Within Boltzmann equation in r2SCAN, with Mg's mass set to 65.4, Mg₂ZnTe₃ (Cc, No. 9) (temperature: 300, grain: 50, mass of: Mg, mass: 65.4) is found to have a four-phonon scattering fraction for heat-carrying modes at 300 K from the Boltzmann transport equation with r2SCAN and an altered atomic mass for one element of 18.1 %, a phonon MFP at 50% κ_L accumulation at 300 K from the r2SCAN BTE with the atomic mass of one element modified of 257.4 nm, a κ_ph,a (300 K, r2SCAN BTE, modified mass for one atomic species) of 10.50 W m⁻¹ K⁻¹, a b-axis lattice thermal conductivity at 300 K (BTE, r2SCAN) with the atomic mass of one element changed of 9.62 W m⁻¹ K⁻¹, a κ_ph ∥ c (300 K, phonon BTE, DFT-r2SCAN, modified mass for one element) of 10.36 W m⁻¹ K⁻¹ and an orientationally averaged lattice thermal conductivity κ_lat with boundary scattering in 50 nm grains and the mass of one element changed (r²SCAN-BTE, T = 300 K) of 2.97 W m⁻¹ K⁻¹.

CaMg₅O₆ (C2/m, No. 12) (temperature: 300, mass of: Ca, mass: 87.6) was studied in Boltzmann equation in r2SCAN, with Ca's mass set to 87.6, where its four-phonon scattering fraction for heat-carrying modes at 300 K from the Boltzmann transport equation with r2SCAN and an altered atomic mass for one element equals 6.4 %, its phonon MFP at 50% κ_L accumulation at 300 K from the r2SCAN BTE with the atomic mass of one element modified equals 47.1 nm, its κ_ph,a (300 K, r2SCAN BTE, modified mass for one atomic species) equals 10.58 W m⁻¹ K⁻¹, its b-axis lattice thermal conductivity at 300 K (BTE, r2SCAN) with the atomic mass of one element changed equals 9.62 W m⁻¹ K⁻¹ and its κ_ph ∥ c (300 K, phonon BTE, DFT-r2SCAN, modified mass for one element) equals 11.29 W m⁻¹ K⁻¹.

Within Boltzmann equation in r2SCAN+rVV10, with In's mass set to 60, In₂AlN₃ (Cmc2₁, No. 36) (temperature: 300, mass of: In, mass: 60.0) is found to have a four-phonon scattering fraction for heat-carrying modes at 300 K from the Boltzmann transport equation with r2SCAN and an altered atomic mass for one element of 3.5 %, a phonon MFP at 50% κ_L accumulation at 300 K from the r2SCAN BTE with the atomic mass of one element modified of 378.6 nm, a κ_ph,a (300 K, r2SCAN BTE, modified mass for one atomic species) of 57.44 W m⁻¹ K⁻¹, a b-axis lattice thermal conductivity at 300 K (BTE, r2SCAN) with the atomic mass of one element changed of 65.10 W m⁻¹ K⁻¹ and a κ_ph ∥ c (300 K, phonon BTE, DFT-r2SCAN, modified mass for one element) of 65.87 W m⁻¹ K⁻¹.

Ag₃Hg₂In₃Te₈ (P4̄, No. 81) (temperature: 300, mass of: Hg, mass: 65.4) was studied in Boltzmann equation in r2SCAN+rVV10, with Hg's mass set to 65.4, where its four-phonon scattering fraction for heat-carrying modes at 300 K from the Boltzmann transport equation with r2SCAN and an altered atomic mass for one element equals 33.4 %, its phonon MFP at 50% κ_L accumulation at 300 K from the r2SCAN BTE with the atomic mass of one element modified equals 52.5 nm, its κ_ph,a (300 K, r2SCAN BTE, modified mass for one atomic species) equals 1.02 W m⁻¹ K⁻¹, its b-axis lattice thermal conductivity at 300 K (BTE, r2SCAN) with the atomic mass of one element changed equals 1.02 W m⁻¹ K⁻¹ and its κ_ph ∥ c (300 K, phonon BTE, DFT-r2SCAN, modified mass for one element) equals 1.04 W m⁻¹ K⁻¹.

Mg₂HgSe₃ (Cc, No. 9) (temperature: 300, mass of: Hg, mass: 24.3) was studied in Boltzmann equation in r2SCAN, with Hg's mass set to 24.3, where its four-phonon scattering fraction for heat-carrying modes at 300 K from the Boltzmann transport equation with r2SCAN and an altered atomic mass for one element equals 26.4 %, its phonon MFP at 50% κ_L accumulation at 300 K from the r2SCAN BTE with the atomic mass of one element modified equals 80.7 nm, its κ_ph,a (300 K, r2SCAN BTE, modified mass for one atomic species) equals 4.60 W m⁻¹ K⁻¹, its b-axis lattice thermal conductivity at 300 K (BTE, r2SCAN) with the atomic mass of one element changed equals 4.47 W m⁻¹ K⁻¹ and its κ_ph ∥ c (300 K, phonon BTE, DFT-r2SCAN, modified mass for one element) equals 4.84 W m⁻¹ K⁻¹.

Al₈SbAs₇ (F4̄3m, No. 216) (temperature: 300, mass of: Sb, mass: 74.9) was studied in Boltzmann equation in r2SCAN, with Sb's mass set to 74.9, where its four-phonon scattering fraction for heat-carrying modes at 300 K from the Boltzmann transport equation with r2SCAN and an altered atomic mass for one element equals 14.0 %, its phonon MFP at 50% κ_L accumulation at 300 K from the r2SCAN BTE with the atomic mass of one element modified equals 428.2 nm, its κ_ph,a (300 K, r2SCAN BTE, modified mass for one atomic species) equals 70.91 W m⁻¹ K⁻¹, its b-axis lattice thermal conductivity at 300 K (BTE, r2SCAN) with the atomic mass of one element changed equals 70.91 W m⁻¹ K⁻¹ and its κ_ph ∥ c (300 K, phonon BTE, DFT-r2SCAN, modified mass for one element) equals 70.91 W m⁻¹ K⁻¹.

Li₂PdO₃ (C2/m, No. 12) (temperature: 300, grain: 20, mass of: Li, mass: 1.0) was studied in Boltzmann equation in r2SCAN, with Li's mass set to 1, where its four-phonon scattering fraction for heat-carrying modes at 300 K from the Boltzmann transport equation with r2SCAN and an altered atomic mass for one element equals 9.2 %, its phonon MFP at 50% κ_L accumulation at 300 K from the r2SCAN BTE with the atomic mass of one element modified equals 46.0 nm, its κ_ph,a (300 K, r2SCAN BTE, modified mass for one atomic species) equals 21.07 W m⁻¹ K⁻¹, its b-axis lattice thermal conductivity at 300 K (BTE, r2SCAN) with the atomic mass of one element changed equals 18.92 W m⁻¹ K⁻¹, its κ_ph ∥ c (300 K, phonon BTE, DFT-r2SCAN, modified mass for one element) equals 10.98 W m⁻¹ K⁻¹ and its orientationally averaged lattice thermal conductivity κ_lat with boundary scattering in 20 nm grains and the mass of one element changed (r²SCAN-BTE, T = 300 K) equals 5.72 W m⁻¹ K⁻¹.

Mg2CdSe3 (Cc) (temperature: 300, mass of: Cd, mass: 24.3) was studied in Boltzmann equation in r2SCAN+rVV10, with Cd's mass set to 24.3, where its four-phonon scattering fraction for heat-carrying modes at 300 K from the Boltzmann transport equation with r2SCAN and an altered atomic mass for one element equals 19.9 %, its phonon MFP at 50% κ_L accumulation at 300 K from the r2SCAN BTE with the atomic mass of one element modified equals 101.6 nm, its κ_ph,a (300 K, r2SCAN BTE, modified mass for one atomic species) equals 12.64 W m⁻¹ K⁻¹, its b-axis lattice thermal conductivity at 300 K (BTE, r2SCAN) with the atomic mass of one element changed equals 12.43 W m⁻¹ K⁻¹ and its κ_ph ∥ c (300 K, phonon BTE, DFT-r2SCAN, modified mass for one element) equals 12.41 W m⁻¹ K⁻¹.

Within Boltzmann equation in r2SCAN, with Cd's mass set to 24.3, Mg5CdS6 (C2/m) (temperature: 300, mass of: Cd, mass: 24.3) is found to have a four-phonon scattering fraction for heat-carrying modes at 300 K from the Boltzmann transport equation with r2SCAN and an altered atomic mass for one element of 15.2 %, a phonon MFP at 50% κ_L accumulation at 300 K from the r2SCAN BTE with the atomic mass of one element modified of 20.0 nm, a κ_ph,a (300 K, r2SCAN BTE, modified mass for one atomic species) of 8.57 W m⁻¹ K⁻¹, a b-axis lattice thermal conductivity at 300 K (BTE, r2SCAN) with the atomic mass of one element changed of 8.17 W m⁻¹ K⁻¹ and a κ_ph ∥ c (300 K, phonon BTE, DFT-r2SCAN, modified mass for one element) of 8.77 W m⁻¹ K⁻¹.

Within Boltzmann equation in r2SCAN+rVV10, with Zn's mass set to 112.4, MgZn₂Te₃ (Cc, No. 9) (temperature: 300, mass of: Zn, mass: 112.4) is found to have a four-phonon scattering fraction for heat-carrying modes at 300 K from the Boltzmann transport equation with r2SCAN and an altered atomic mass for one element of 15.8 %, a phonon MFP at 50% κ_L accumulation at 300 K from the r2SCAN BTE with the atomic mass of one element modified of 189.9 nm, a κ_ph,a (300 K, r2SCAN BTE, modified mass for one atomic species) of 6.61 W m⁻¹ K⁻¹, a b-axis lattice thermal conductivity at 300 K (BTE, r2SCAN) with the atomic mass of one element changed of 5.83 W m⁻¹ K⁻¹ and a κ_ph ∥ c (300 K, phonon BTE, DFT-r2SCAN, modified mass for one element) of 6.67 W m⁻¹ K⁻¹.

Within Boltzmann equation in r2SCAN+rVV10, with Cd's mass set to 24.3, Mg₂CdTe₃ (Cc, No. 9) (temperature: 300, mass of: Cd, mass: 24.3) is found to have a four-phonon scattering fraction for heat-carrying modes at 300 K from the Boltzmann transport equation with r2SCAN and an altered atomic mass for one element of 20.8 %, a phonon MFP at 50% κ_L accumulation at 300 K from the r2SCAN BTE with the atomic mass of one element modified of 191.9 nm, a κ_ph,a (300 K, r2SCAN BTE, modified mass for one atomic species) of 8.96 W m⁻¹ K⁻¹, a b-axis lattice thermal conductivity at 300 K (BTE, r2SCAN) with the atomic mass of one element changed of 8.82 W m⁻¹ K⁻¹ and a κ_ph ∥ c (300 K, phonon BTE, DFT-r2SCAN, modified mass for one element) of 9.08 W m⁻¹ K⁻¹.

Au₂O₃ (Fdd2, No. 43) (temperature: 300, mass of: O, mass: 197.0) was studied in Boltzmann equation in r2SCAN, with O's mass set to 197, where its four-phonon scattering fraction for heat-carrying modes at 300 K from the Boltzmann transport equation with r2SCAN and an altered atomic mass for one element equals 3.7 %, its phonon MFP at 50% κ_L accumulation at 300 K from the r2SCAN BTE with the atomic mass of one element modified equals 108.4 nm, its κ_ph,a (300 K, r2SCAN BTE, modified mass for one atomic species) equals 10.89 W m⁻¹ K⁻¹, its b-axis lattice thermal conductivity at 300 K (BTE, r2SCAN) with the atomic mass of one element changed equals 10.26 W m⁻¹ K⁻¹ and its κ_ph ∥ c (300 K, phonon BTE, DFT-r2SCAN, modified mass for one element) equals 6.00 W m⁻¹ K⁻¹.

Within Boltzmann equation in r2SCAN+rVV10, with Mg's mass set to 65.4, MgZn₄Te₅ (P3m1, No. 156) (temperature: 300, mass of: Mg, mass: 65.4) is found to have a four-phonon scattering fraction for heat-carrying modes at 300 K from the Boltzmann transport equation with r2SCAN and an altered atomic mass for one element of 21.8 %, a phonon MFP at 50% κ_L accumulation at 300 K from the r2SCAN BTE with the atomic mass of one element modified of 267.9 nm, a κ_ph,a (300 K, r2SCAN BTE, modified mass for one atomic species) of 11.23 W m⁻¹ K⁻¹, a b-axis lattice thermal conductivity at 300 K (BTE, r2SCAN) with the atomic mass of one element changed of 11.23 W m⁻¹ K⁻¹ and a κ_ph ∥ c (300 K, phonon BTE, DFT-r2SCAN, modified mass for one element) of 7.07 W m⁻¹ K⁻¹.

Mg₁₄CdZnO₁₆ (P4/mmm, No. 123) (temperature: 300, grain: 20, mass of: Cd, mass: 200.6) was studied in Boltzmann equation in r2SCAN, with Cd's mass set to 200.6, where its four-phonon scattering fraction for heat-carrying modes at 300 K from the Boltzmann transport equation with r2SCAN and an altered atomic mass for one element equals 5.0 %, its phonon MFP at 50% κ_L accumulation at 300 K from the r2SCAN BTE with the atomic mass of one element modified equals 140.0 nm, its κ_ph,a (300 K, r2SCAN BTE, modified mass for one atomic species) equals 12.49 W m⁻¹ K⁻¹, its b-axis lattice thermal conductivity at 300 K (BTE, r2SCAN) with the atomic mass of one element changed equals 12.49 W m⁻¹ K⁻¹, its κ_ph ∥ c (300 K, phonon BTE, DFT-r2SCAN, modified mass for one element) equals 13.68 W m⁻¹ K⁻¹ and its orientationally averaged lattice thermal conductivity κ_lat with boundary scattering in 20 nm grains and the mass of one element changed (r²SCAN-BTE, T = 300 K) equals 4.75 W m⁻¹ K⁻¹.